Simulation summary

Task: estimate the DFT (LDA) result for the (100) facet of LaNiAgSi2 (space group P4/nmm, no. 129) (film thickness 8.3 Å).
Answer: density of states within about 0.2 eV of the Fermi level 0.654 states/eV per atom

Q: What does DFT (PBEsol) give for CoPt2Al4 (space group R-3m, no. 166)?
A: The density of states within about 0.2 eV of the Fermi level is 0.184 states/eV per atom, the shear modulus (Hill average) is 85.20 GPa, the Young's modulus (Hill average) is 219.1 GPa, the elastic constant C11 is 290.9 GPa, the elastic constant C12 is 117.8 GPa and the elastic constant C13 is 109.1 GPa.

Q: What does DFT (r2SCAN) give for the (101) facet of Mn2FeAl3 (space group P4/mmm, no. 123) (film thickness 5.4 Å)?
A: The density of states within about 0.2 eV of the Fermi level is 0.647 states/eV per atom, the spin polarisation near the Fermi level is -27.79 % and the largest spin moment on one atom is 3.827 μB.

Q: What does HISS give for the (110) facet of Ta8V (space group I4/mmm, no. 139) (film thickness 13.8 Å)?
A: The density of states within about 0.2 eV of the Fermi level is 1.068 states/eV per atom.

Task: estimate the BEEF-vdW result for Y6GaSn2 (space group P-62m, no. 189).
Answer: density of states within about 0.2 eV of the Fermi level 1.633 states/eV per atom

Task: estimate the DFT (PBEsol) result for a (010) film of MgPd3P (about 8 Å thick (on the ordered crystal's own axes), with Hg for the outermost Mg).
Answer: density of states within about 0.2 eV of the Fermi level 0.567 states/eV per atom

Task: estimate the r²SCAN+rVV10 result for the (110) surface of Ta4Mn (space group I4/m) (10.2 Å film).
Answer: density of states within about 0.2 eV of the Fermi level 0.808 states/eV per atom

Task: estimate the DFT (r2SCAN) result for the (100) surface of SrMgPd2Ga (space group I-4m2) (6.3 Å film).
Answer: density of states within about 0.2 eV of the Fermi level 0.486 states/eV per atom

Task: estimate the r²SCAN+SOC result for the (110) surface of ScPt5Zn4 (space group P4/mmm) (8.2 Å film) (remark: doubtful).
Answer: density of states within about 0.2 eV of the Fermi level 0.463 states/eV per atom

Task: estimate the rVV10 result for a 2D sheet of Mn2CoO6 (space group P-31m, no. 162) (1-layer-thick film).
Answer: density of states within about 0.2 eV of the Fermi level 0.599 states/eV per atom, spin polarisation near the Fermi level 2.79 % and largest spin moment on one atom 2.554 μB

Q: What does HSEsol give for the (110) surface of Pd2Ag2Al (space group I4/mmm) (6.1 Å film) (remark: doubtful)?
A: The density of states within about 0.2 eV of the Fermi level is 0.212 states/eV per atom.

Q: What does r²SCAN+SOC give for the (010) facet of NbMo5 (space group C2/m, no. 12) (film thickness 4.5 Å)?
A: The density of states within about 0.2 eV of the Fermi level is 1.145 states/eV per atom.

Q: What does DFT (LDA) give for the (110) facet of Ta2Mo (space group I4/mmm, no. 139) (film thickness 6.8 Å)?
A: The density of states within about 0.2 eV of the Fermi level is 1.079 states/eV per atom.

Q: What does DFT (r2SCAN) give for a (001) film of Y3Cu2Zn4 (about 8 Å thick (on the ordered crystal's own axes), with Lu for the outermost Y)?
A: The density of states within about 0.2 eV of the Fermi level is 0.865 states/eV per atom.

Task: estimate the DFT (PBEsol) result for the (110) facet of Au5Ag4Zn4 (space group I4/m, no. 87) (film thickness 21.3 Å).
Answer: density of states within about 0.2 eV of the Fermi level 0.289 states/eV per atom

Q: What does hybrid DFT (HSE06) give for Zr5In (space group Cmmm, no. 65)?
A: The density of states within about 0.2 eV of the Fermi level is 0.940 states/eV per atom.

Q: What does DFT (PBEsol) give for the (110) facet of TiPt (space group P4/mmm, no. 123) (film thickness 13.8 Å)?
A: The density of states within about 0.2 eV of the Fermi level is 1.212 states/eV per atom.

Task: estimate the hybrid DFT (HSE06) result for the (101) facet of Hf3Mn2Pd (space group P4/mmm, no. 123) (film thickness 9.0 Å).
Answer: density of states within about 0.2 eV of the Fermi level 0.392 states/eV per atom, spin polarisation near the Fermi level -3.41 % and largest spin moment on one atom 4.507 μB

Q: What does DFT (r2SCAN) give for the (100) facet of HfCo2B2 (space group I4/mmm, no. 139) (film thickness 5.1 Å)?
A: The density of states within about 0.2 eV of the Fermi level is 0.627 states/eV per atom.

Q: What does DFT (PBEsol) give for V4Mo (space group R-3m, no. 166)?
A: The density of states within about 0.2 eV of the Fermi level is 1.356 states/eV per atom.

Q: What does rVV10 give for AgBrCl (space group P2_1/m, no. 11)?
A: The density of states within about 0.2 eV of the Fermi level is 0.711 states/eV per atom, the shear modulus (Hill average) is 7.99 GPa, the Young's modulus (Hill average) is 21.65 GPa and the Poisson's ratio (Hill average) is 0.355.

Task: estimate the hybrid DFT (HSE06) result for the (11-20) facet of MgTi4InN2 (space group P-6m2, no. 187) (film thickness 7.6 Å).
Answer: density of states within about 0.2 eV of the Fermi level 0.494 states/eV per atom

Task: estimate the DFT (PBEsol) result for the (11-20) surface of AgCu3Ni2Sn2 (space group R-3m) (6.4 Å film) (remark: doubtful).
Answer: density of states within about 0.2 eV of the Fermi level 0.450 states/eV per atom

Q: What does rev-vdW-DF2 give for NbWMo4 (space group Cmm2, no. 35)?
A: The density of states within about 0.2 eV of the Fermi level is 0.523 states/eV per atom.

Q: What does hybrid DFT (HSE06) give for the (001) facet of TiV3 (space group Cmcm, no. 63) (film thickness 8.4 Å)?
A: The density of states within about 0.2 eV of the Fermi level is 0.898 states/eV per atom.

Q: What does hybrid DFT (HSE06) give for the (001) facet of Zr2Sn (space group Pnma, no. 62) (film thickness 18.2 Å)?
A: The density of states within about 0.2 eV of the Fermi level is 0.595 states/eV per atom.

Task: estimate the r²SCAN+rVV10 result for the (010) facet of Ti4CoAl3 (space group Cm, no. 8) (film thickness 7.5 Å).
Answer: density of states within about 0.2 eV of the Fermi level 1.020 states/eV per atom

Task: estimate the hybrid DFT (HSE06) result for the (110) facet of Sc2ZrZn (space group P4/mmm, no. 123) (film thickness 9.0 Å).
Answer: density of states within about 0.2 eV of the Fermi level 0.460 states/eV per atom

Q: What does hybrid DFT (HSE06) give for the (010) surface of Y3GaSi3 (space group Imm2) (10.4 Å film)?
A: The density of states within about 0.2 eV of the Fermi level is 0.446 states/eV per atom.

Task: estimate the r²SCAN+SOC result for La3Pd2Si2N3 (space group I4/mmm, no. 139).
Answer: density of states within about 0.2 eV of the Fermi level 0.374 states/eV per atom

Q: What does hybrid DFT (HSE06) give for Y2Cu6Al (space group P-3m1, no. 164)?
A: The density of states within about 0.2 eV of the Fermi level is 0.385 states/eV per atom.

Task: estimate the DFT (PBEsol) result for the (110) surface of Pd8ZnIn2 (space group C2/m) (3.9 Å film).
Answer: density of states within about 0.2 eV of the Fermi level 0.617 states/eV per atom